CrH2P3O10·2H2O (space group P2/c) / r2SCAN+U+rVV10 / energy above hull 9 meV/atom / density 2.54 g/cm³
AlB2-type ZrB2 (space group P6/mmm), B and Zr on each other's sites, charge: 0 / r²SCAN / energy to exchange two nearby atoms 14.34 eV
low-temperature Mn4Al11, dilute Si dopant / r²SCAN (remark: it replaces Al; with a chemical potential of -0.1 eV for the replaced atom) / heat of solution from its element 0.02 eV
hcp iron, (0001) surface, Fe termination above Fe / r²SCAN / tensile surface stress averaged over directions 0.6 N/m
Cs4MnAs2S8 (space group P-1), (010) surface, Cs termination above 2 S / r2SCAN+rVV10 / outer atoms move out from slab middle (Cs) -0.17 Å
ZnBeSe2 (space group Pmc2_1), (010) surface, Se termination above Be / r²SCAN / filled surface states above valence top 0.11 eV / tensile surface stress averaged over directions 0.3 N/m
RbAgSe4 (space group P212121), Ag vacancy, in the growth that favours it most / r2SCAN+rVV10 with HSE06 band edges (remark: From another starting structure this defect rearranged the whole cell, so a lower form exists, its energies are upper limits, and its levels may be wrong) / formation energy with Fermi level at valence band top (charge +1) 0.55 eV / formation energy with Fermi level at valence band top (charge 0) 0.78 eV / formation energy with Fermi level at valence band top (charge -1) 1.35 eV
HfZrO4 (space group P4/nbm), (100) surface, ending in 2 O over HfZr, from the bulk band edges / HSE06 / electron affinity 3.49 eV
rock-salt barium oxide, O-site vacancy (V_O), Δμ at the growth limit of lowest defect ΔH_f / r2SCAN with HSE06 band edges (remark: further charges may be stable) / formation energy with Fermi level at valence band top (charge +2) -4.85 eV / formation energy with Fermi level at valence band top (charge +1) -2.55 eV
monoclinic zirconia, Ba replacing Zr (Ba_Zr) / r²SCAN (remark: the host may rearrange around Ba_Zr(+1); a lower state of Ba_Zr(+1) may be missing; the host may rearrange around Ba_Zr(0)) / transition level above valence band (+1/0) 0.22 eV
WC-type tantalum nitride, dilute In dopant / r²SCAN (remark: it replaces Ta) / heat of solution at saturation 3.84 eV / change of volume 4.3 Å³ per solute atom
scheelite-type yttrium tantalate, F replacing O (F_O), Δμ at the growth limit of lowest defect ΔH_f / r2SCAN with HSE06 band edges / formation energy with Fermi level in mid gap -0.30 eV
Cu3Au-type ZrIr3, neutral Ir-site vacancy (V_Ir), Ir-rich conditions / r²SCAN / unrelaxed formation energy 3.03 eV / change of net moment 0.0 μB
Sr2LuIrO6 (space group P2_1/c), (10-1) surface, O termination above O and O / r²SCAN / tensile surface stress averaged over directions 0.9 N/m
rubidium tetrathiotungstate (space group Pnma), (100) surface, RbS2 termination above S, a half layer of W and Rb, from the bulk band edges / r2SCAN+rVV10 / ionization potential 5.88 eV
CaCuP (space group P6_3/mmc), Cu-site vacancy (V_Cu) / r2SCAN with HSE06 band edges / transition level above valence band (0/-1) 0.01 eV / transition level below conduction band (0/-1) 0.40 eV